Computed values

La2NiPtN [P4/mmm]
functional: r²SCAN
average interband contribution to Im(ε) in the 800–2500 nm range: 17

LaNbRu2 [P4/mmm, no. 123]
functional: r²SCAN
abs. cross section per particle volume (small sphere in water, 400–700 nm): 10 μm²/μm³
abs. cross section per particle volume (small sphere in water, 700–1350 nm): 3.7 μm²/μm³